We ran MACE-MPA-0+D3(BJ) (machine-learned potential) on Sc₂Se₂Te (R3m) (-1.5% (0001) biaxial strain) and found that its min. optical phonon freq. at Γ (imag. as negative) is 64.78 cm-1.
We ran PBE+D3(BJ) on Sn₂Se₃Te (Pmn2₁) and found that its mean atomic volume is 28.3 Å³/atom.